When lanthanum palladium tin arsenide (LaPd<sub>2</sub>SnAs) (space group #129) is calculated with r2SCAN, the Fermi-level DOS including spin-orbit effects is 0.57 per eV per atom.
When CaAu4Sb (space group F-43m) is calculated with r2SCAN, the n(Au 5d) per atom summed over filled states is 9.8, the barycentre of the filled part of the Au 5d band referenced to the Fermi energy is -4.44 eV, the n(Sb 5s) per atom summed over filled states is 1.9, the barycentre of the filled part of the Sb 5s band referenced to the Fermi energy is -9.01 eV, the n(Sb 5p) per atom summed over filled states is 3.9 and the barycentre of the filled part of the Sb 5p band referenced to the Fermi energy is -2.76 eV.
We ran r²SCAN+rVV10 on C<sub>16</sub>H<sub>11</sub>ClN<sub>2</sub>OS<sub>2</sub> (space group #2) and found that its effective mass m<sub>n</sub>* for electrons 11° away from the a axis is 4.0 m_e, its electron mass 10° off the [111] direction is 11 m_e and its electron mass 19° off the [11−1] direction is 38 m_e.
We ran r2SCAN on hemisodium phosphate (Na(H<sub>3</sub>PO<sub>4</sub>)(H<sub>2</sub>PO<sub>4</sub>)) (space group #14) and found that its average Bader volume of Na is 8.8 Å³, its average Bader volume of H is 1.3 Å³, its average Bader volume of P is 2.9 Å³ and its average Bader volume of O is 17.7 Å³.
We ran r2SCAN on Ca8Cu2In (space group C2/m) and found that its average Bader volume of Ca is 20.2 Å³, its average Bader volume of Cu is 58.4 Å³ and its average Bader volume of In is 72.4 Å³.
We ran r2SCAN on lithium chromium nitride (Li<sub>9</sub>CrN<sub>5</sub>) (space group #2) and found that its nearest-neighbour Cr–N distance is 1.74 Å and its nearest-neighbour Li–N distance is 1.93 Å.
When osmium heptafluoride (OsF<sub>7</sub>) (space group #2) is calculated with r²SCAN+rVV10, the n(Os 5d) per atom summed over filled states is 4.5, the osmium 5d band centre (filled states only, valence band top at zero) is -6.83 eV, the n(F 2p) per atom summed over filled states is 5.3 and the fluorine 2p band centre (filled states only, valence band top at zero) is -3.84 eV.
We ran r²SCAN+rVV10 shifted to the HSE06 gap on C26H39Cl2DyN2O4 (space group C2) and found that its long-wavelength limit of the optical refractive index n<sub>∞</sub> is 1.68, its optical dielectric constant is 2.83, its refractive index n (λ = 589 nm) is 1.71, its long-wavelength birefringence is 0.135, its refractive-index anisotropy at 589 nm is 0.158 and its V<sub>d</sub> is 30.
When Ni3SnSb5 (space group P2/m) is calculated with r2SCAN, the ρλ figure of merit along the worst transport axis is 29.1 ×10⁻¹⁶ Ω m².
When Cr(PO4)F (space group C2/c) is calculated with r²SCAN+U, the formation energy from the elements is -2.35 eV/atom.
When intermetallic Ta<sub>4</sub>Nb<sub>5</sub>W (space group #123) is calculated with r2SCAN, the shear modulus is 49.3 GPa, the Young's modulus (Y) is 136 GPa, the Poisson ratio is 0.38, the density ρ is 12.8 g/cm3, the bulk modulus is 197 GPa and the elastic anisotropy index Aᵁ is 0.19.
When intermetallic Pd<sub>2</sub>AgGa<sub>2</sub> (space group #127) is calculated with r2SCAN, the lightness (L*) is 76, the CIELAB a* is -1, the yellowness (b*) is -2 and the chroma (C*<sub>ab</sub>) is 3.
We ran r2SCAN on MnNiAs (space group F-43m) and found that its reflectivity (450 nm) is 44 %, its reflectivity (550 nm) is 38 %, its reflectivity (633 nm) is 38 % and its reflectivity (650 nm) is 38 %.
We ran r2SCAN on CsNF<sub>6</sub> (space group #166) and found that its effective mass of conduction electrons within the a–b plane is 2.1 m_e and its electron effective mass along c is 1.9 m_e.
We ran r2SCAN on lanthanum cobalt silicide (LaCo<sub>5</sub>Si<sub>3</sub>) (space group #63) and found that its net magnetization is 0.00 Bohr magnetons per atom.
We ran r2SCAN on strontium iridium platinum silicide (Sr<sub>2</sub>Ir<sub>3</sub>PtSi<sub>4</sub>) (space group #115) and found that its imaginary part of the dielectric constant due to interband transitions at 3 eV is 9.1 and its imaginary part of the dielectric constant due to interband transitions at 5 eV is 5.3.
We ran r²SCAN+rVV10 on barium aluminum telluride (BaAl<sub>2</sub>Te<sub>4</sub>) (space group #66) and found that its shear modulus is 16.0 GPa, its Young's modulus (Y) is 39.8 GPa, its Poisson ratio is 0.25, its density ρ is 4.72 g/cm3, its bulk modulus is 25.6 GPa and its elastic anisotropy index Aᵁ is 0.31.
We ran r²SCAN+rVV10 shifted to the HSE06 gap on C6H4Cl2CuN2S (space group P21/m) and found that its long-wavelength limit of the optical refractive index n<sub>∞</sub> is 2.00, its optical dielectric constant is 4.00, its refractive index n (λ = 589 nm) is 2.10, its long-wavelength birefringence is 0.437, its refractive-index anisotropy at 589 nm is 0.505 and its absorption threshold for vertical transitions at α = 1 μm⁻¹ is 2.73 eV.
We ran r2SCAN on intermetallic Ti<sub>5</sub>MoIr<sub>6</sub> (space group #71) and found that its bare intraband plasma frequency ħω_p is 3.63 eV, its smallest principal Drude plasma energy ħω_p is 3.15 eV, its lowest plasmon energy ħω_pl is 13.38 eV, its percentage of solar radiation absorbed by an opaque slab is 43 %, its visible light transmittance of a 10 nm film is 11 % and its hyperbolic spectral bandwidth Δ(ħω) is 0.00 eV.
When potassium neptunium plutonium selenide (K<sub>2</sub>Np<sub>2</sub>PuSe<sub>6</sub>) (space group #12) is calculated with r²SCAN+rVV10, the N_6d(E<sub>F</sub>) of Np in states/(eV·Np atom) is 0.055, the N_5f(E<sub>F</sub>) of Np in states/(eV·Np atom) is 0.51, the N_6d(E<sub>F</sub>) of Pu in states/(eV·Pu atom) is 0.039, the N_5f(E<sub>F</sub>) of Pu in states/(eV·Pu atom) is 1.05 and the N_4p(E<sub>F</sub>) of Se in states/(eV·Se atom) is 0.081.
We ran r2SCAN on La5Zn2 (space group Ibam) and found that its formation energy from the elements is -0.15 eV/atom.
When ordered Hf<sub>0.5</sub>Ti<sub>0.5</sub>P (space group #187) is calculated with r2SCAN, the D(E<sub>F</sub>) is 0.34 per eV per atom.
We ran r2SCAN on orthorhombic silver thiocyanate and found that its n(S 3p) per atom summed over filled states is 4.3 and its sulfur 3p band centre (filled states only, valence band top at zero) is -3.72 eV.
When intermetallic NbPdPtAl (space group #99) is calculated with r2SCAN, the hyperbolic spectral bandwidth Δ(ħω) is 0.00 eV and the mean interband ε″ (800–2500 nm) is 31.
When C14H14AgN5O2 (space group P2/c) is calculated with r²SCAN+rVV10, the V/N is 9.8 A^3/atom.
We ran r²SCAN+rVV10 on thallium indium protactinium telluride (Tl<sub>2</sub>InPaTe<sub>4</sub>) (space group #10) and found that its In-site V<sub>zz</sub> is 4.64 ×10²¹ V/m², its η of the EFG at In is 0.07, its absolute value of the nuclear quadrupole coupling constant of indium is 86.7 MHz and its highest-frequency In NQR line is 14.4 MHz.
We ran r²SCAN+U+rVV10 on potassium mercury nickel chloride (KHgNiCl<sub>6</sub>) (space group #5) and found that its hole effective mass at 3° from the a axis is 2.7 m_e, its effective mass of holes in the b direction is 5.1 m_e and its hole effective mass at 3° from the normal to the ab plane is 30 m_e.
When silver titanium sulfide (AgTi<sub>2</sub>S<sub>4</sub>) (space group #227) is calculated with r2SCAN, the nearest-neighbour Ag–S distance is 2.44 Å and the nearest-neighbour Ti–S distance is 2.46 Å.
When intermetallic TiV<sub>2</sub>Au (space group #131) is calculated with r2SCAN, the imaginary part of the dielectric constant due to interband transitions at 0.5 eV is 90, the imaginary part of the dielectric constant due to interband transitions at 0.75 eV is 64, the imaginary part of the dielectric constant due to interband transitions at 1 eV is 48, the imaginary part of the dielectric constant due to interband transitions at 1.25 eV is 40, the imaginary part of the dielectric constant due to interband transitions at 1.5 eV is 33 and the imaginary part of the dielectric constant due to interband transitions at 2 eV is 27.
When hexagonal Pd<sub>2</sub>Ge (space group #189) is calculated with r2SCAN, the σ<sub>abs</sub>/V for a small spherical nanoparticle in water at λ = 400–700 nm is 15 μm²/μm³ and the σ<sub>abs</sub>/V for a small spherical nanoparticle in water at λ = 700–1350 nm is 5.9 μm²/μm³.
We ran r²SCAN+U on NiBiLaBaO<sub>6</sub> (space group #1) and found that its Pugh's ductility index (B/G) is 2.27, its longitudinal wave velocity is 5.19 km s⁻¹, its S-wave velocity V<sub>S</sub> is 2.73 km s⁻¹, its average sound speed v<sub>avg</sub> is 3.05 km s⁻¹, its Debye temp. is 379 K and its κ<sub>L</sub>,min is 1.0 W m⁻¹ K⁻¹.
We ran r2SCAN on ZrIr (space group Cmcm) (remark: metallic, and in good metals electrons carry most of the heat) and found that its Pugh's ductility index (B/G) is 2.89, its longitudinal wave velocity is 4.77 km s⁻¹, its S-wave velocity V<sub>S</sub> is 2.32 km s⁻¹, its average sound speed v<sub>avg</sub> is 2.61 km s⁻¹, its Debye temp. is 295 K and its κ<sub>L</sub>,min is 0.75 W m⁻¹ K⁻¹.